[DD-PBE0] monoclinic GeHf3O8 (P2/m, monoclinic): calculated smallest direct gap = 4.672 eV
[AM05] MgZrO3 (Imma): calculated smallest direct gap = 3.010 eV